Simulation summary

formula; space group; functional; result
tetragonal Ba2CuTe2F2; P-4m2, No. 115; r2SCAN+rVV10; density of states at the Fermi energy including spin-orbit interaction 0.38 per eV per atom
orthorhombic Mn3Ni2Pt3; Immm, No. 71; DFT-r2SCAN; "density of states at the Fermi energy including spin-orbit interaction 0.37 per eV per atom; spin-orbit-corrected cohesive energy E_coh 4.77 eV/atom"
CoPt6Ge; Fmmm; DFT-r2SCAN; density of states at the Fermi energy including spin-orbit interaction 0.68 per eV per atom
Hf2ZrNi3PdAs4; Pm; DFT-r2SCAN; density of states at the Fermi energy including spin-orbit interaction 0.13 per eV per atom
tetragonal Y2IrGe2; P4/mbm, No. 127; DFT-r2SCAN; density of states at the Fermi energy including spin-orbit interaction 0.47 per eV per atom
CaYAu2; P4/mmm; DFT-r2SCAN; density of states at the Fermi energy including spin-orbit interaction 0.54 per eV per atom
In5Sb; Amm2; DFT-r2SCAN; density of states at the Fermi energy including spin-orbit interaction 0.37 per eV per atom
orthorhombic Ba2Pt3; Cmce, No. 64; DFT-r2SCAN; density of states at the Fermi energy including spin-orbit interaction 0.26 per eV per atom
hexagonal YbOs2; P6_3/mmc, No. 194; DFT-r2SCAN; density of states at the Fermi energy including spin-orbit interaction 2.04 per eV per atom
cubic Cu2AgAu; Fm-3m, No. 225; DFT-r2SCAN; density of states at the Fermi energy including spin-orbit interaction 0.28 per eV per atom
tetragonal Li2HfAl9; P4/mmm, No. 123; DFT-r2SCAN; "density of states at the Fermi energy including spin-orbit interaction 0.29 per eV per atom; spin-orbit-corrected cohesive energy E_coh 3.66 eV/atom"
monoclinic Sr12Au5N2; C2/m, No. 12; DFT-r2SCAN; density of states at the Fermi energy including spin-orbit interaction 0.40 per eV per atom
tetragonal CaIr4Zn8; I4/mmm, No. 139; DFT-r2SCAN; "density of states at the Fermi energy including spin-orbit interaction 0.36 per eV per atom; spin-orbit-corrected cohesive energy E_coh 3.38 eV/atom"
YIrIn2; Cmcm; DFT-r2SCAN; density of states at the Fermi energy including spin-orbit interaction 0.54 per eV per atom
tetragonal YIn2Bi; P4/mmm, No. 123; r2SCAN+rVV10; density of states at the Fermi energy including spin-orbit interaction 0.44 per eV per atom
monoclinic Mg3GaSn2; C2/c, No. 15; DFT-r2SCAN; density of states at the Fermi energy including spin-orbit interaction 0.37 per eV per atom
Au3Ga2Bi; Pmmn; DFT-r2SCAN; density of states at the Fermi energy including spin-orbit interaction 0.31 per eV per atom
orthorhombic BaPd2Bi; Pmmn, No. 59; r2SCAN+rVV10; density of states at the Fermi energy including spin-orbit interaction 0.48 per eV per atom
Hf3ZrN2; C2/m; DFT-r2SCAN; "density of states at the Fermi energy including spin-orbit interaction 0.74 per eV per atom; spin-orbit-corrected cohesive energy E_coh 6.90 eV/atom"
orthorhombic Mg8AuGa2; Immm, No. 71; DFT-r2SCAN; density of states at the Fermi energy including spin-orbit interaction 0.28 per eV per atom
orthorhombic HfAu5; Cmmm, No. 65; DFT-r2SCAN; density of states at the Fermi energy including spin-orbit interaction 0.42 per eV per atom
tetragonal FeCuSb; P4/nmm, No. 129; DFT-r2SCAN; density of states at the Fermi energy including spin-orbit interaction 0.39 per eV per atom
Y10Sb3Te3; P-62m; r2SCAN+rVV10; density of states at the Fermi energy including spin-orbit interaction 0.47 per eV per atom
monoclinic BaCu2Sn2; C2/m, No. 12; DFT-r2SCAN; density of states at the Fermi energy including spin-orbit interaction 0.41 per eV per atom